DFT (LDA) gives orthorhombic Y3In5N8 (Cmm2, orthorhombic) (-2.4% biaxial strain in the (001) plane) a longest distance from N to its first shell of neighbours of 2.377 Å and a strain normal to the (001) plane of 1.715 %.

DFT (LDA) predicts that trigonal Sn4C3Ge (P3m1, trigonal) (-2.4% biaxial strain in the (11-20) plane) has a volume of 17.2 Å³ per atom.

PET-OMAD-S+D3(BJ) (machine-learned potential) gives ZrPtS4 (C2/m) a bulk modulus of 46 GPa.

In the lab, Sn3N4 (γ, spinel, Fd-3m) shows a band gap of 1.6 eV (direct, approximate). PBE0@PBE gives β-Sn3N4 (P63/m, hexagonal) a theoretical band gap of 1.95 eV.

DFT (LDA) predicts that trigonal Y3C2Br (P-3m1, trigonal) (-1.5% biaxial strain in the (0001) plane) has an energy relative to the unstrained cell of 6.185 meV/atom and a mean in-plane stress, positive in tension of -3.572 GPa.

DFT-PBEsol predicts that orthorhombic TiGe3O8 (Cmmm, orthorhombic) has a volume of 9.7 Å³ per atom.

DFT-PBE gives monoclinic BaBiO3 (C2/m, monoclinic) a shortest distance from O to its first shell of neighbours of 2.160 Å and a longest distance from O to its first shell of neighbours of 2.322 Å.

GW (G0W0@PBE) gives orthorhombic AlB3N3P (Imm2, orthorhombic) (at 6 GPa) a theoretical band gap of 1.80 eV.

PBE+D3(BJ) gives HfSSe (P3m1) (+6.75% shear strain between [1-100] and [0001]) a lowest optical phonon at the zone centre (negative if imaginary) of 108.5 cm⁻¹.

When unstrained ZnS (sphalerite, F-43m) is measured, the band gap is 3.6 eV (at Γ). DFT-r2SCAN gives zinc-blende ZnS (F-43m, cubic) (-2.4% uniaxial strain along [110]) a theoretical smallest direct gap of 2.676 eV.

DFT-PBEsol gives tetragonal DyNbS4 (I-4m2, tetragonal) a net magnetic moment of 0.84 μB per atom.

DFT-PBE predicts that rhombohedral Sc2In2AlN5 (R3m, rhombohedral) (+2.4% biaxial strain in the (0001) plane) has an energy relative to the unstrained cell of 17.20 meV/atom and a mean in-plane stress, positive in tension of 9.474 GPa.

DFT-r2SCAN gives cubic TiSiO4 (F-43m, cubic) a volume of 20.5 Å³ per atom.

SevenNet-l3i5 (machine-learned potential) predicts that trigonal Co3Ni2Ru (P-3m1, trigonal) has a volume of 11.4 Å³ per atom.

PET-OMat-S (machine-learned potential) predicts that trigonal HfTiMoN3 (P3m1, trigonal) (-1.5% biaxial strain in the (11-20) plane) has a volume of 10.4 Å³ per atom.

DFT-PBE gives tetragonal TaSbO5 (I4mm, tetragonal) a formation energy of -1.88 eV per atom.

HSE06@PBE gives Cs2PtH6 (Fm-3m) a theoretical smallest direct gap of 4.833 eV.

When unstrained CuMnSb (cubic, F-43m) is measured, the ordered moment is 3.9 μB (for Mn, 4.2 K). DFT-PBE predicts that tetragonal CuMnSb (I-4m2, tetragonal) (-1.5% uniaxial strain along [100]) has a density of states within about 0.4 eV of the Fermi level of 0.320 states/eV per atom and a largest spin moment on one atom of 4.306 μB.

PET-MAD-S 1.6 (machine-learned potential) predicts that monoclinic IrPt3Si4 (Pm, monoclinic) has a formation energy of -0.73 eV per atom.

DFT-PBEsol gives tetragonal InBAl2N4 (P-42m, tetragonal) a volume of 10.2 Å³ per atom.

DFT-PBE predicts that orthorhombic Pt3Cd3Sn2 (Pmm2, orthorhombic) has a volume of 21.4 Å³ per atom.

vdW-DF-cx gives rhombohedral LaIr3 (R-3m, rhombohedral) (at 16 GPa) a volume of 17.1 Å³ per atom.

BLYP+D3 predicts that orthorhombic MgZn3O4 (Pmm2, orthorhombic) (-0.75% biaxial strain in the (001) plane) (remark: doubtful) has a hole mass (harmonic mean over directions) of 0.632 m_e.

PET-OMAD-S (machine-learned potential) gives orthorhombic TaW3 (Cmmm, orthorhombic) a formation energy of -0.03 eV per atom.

DFT-r2SCAN gives trigonal Hg2SSe (P3m1, trigonal) a lowest optical phonon at the zone centre (negative if imaginary) of 18.28 cm⁻¹.

DFT-PBEsol predicts that orthorhombic Al4PAs3 (Amm2, orthorhombic) has a lattice constant a of 3.979 Å, a lattice constant b of 7.960 Å, a lattice constant c of 11.26 Å, a density of 3.388 g/cm³ and a mean distance to the nearest neighbour of 2.417 Å.

PET-MAD-S 1.6 (machine-learned potential) predicts that cubic In3GaP4 (P-43m, cubic) has a volume of 24.3 Å³ per atom.

DFT-r2SCAN predicts that Sn3Ge (P-4m2) (-2.4% biaxial strain in the (001) plane) has a density of states within about 0.2 eV of the Fermi level of 0.045 states/eV per atom, an energy relative to the unstrained cell of 9.298 meV/atom and a mean in-plane stress, positive in tension of -2.032 GPa.

DFT-PBEsol predicts that cubic Cu6FeGeS8 (F-43m, cubic) (-2.4% biaxial strain in the (001) plane) has a volume of 17.1 Å³ per atom.

DFT-PBEsol gives MoVSSe3 (P3m1) a net magnetic moment of 0.11 μB per atom.

DFT-PBEsol predicts that SiO2 (Pna21) (+2.4% uniaxial strain along [001]) has a mean transverse strain of -0.143 %.

DFT-PBE gives cubic ZnHF (F-43m, cubic) a density of 4.655 g/cm³, a mean distance to the nearest neighbour of 2.147 Å, a lattice constant a of 4.958 Å and a mean distance from the Zn site to its 8 nearest neighbours of 2.147 Å.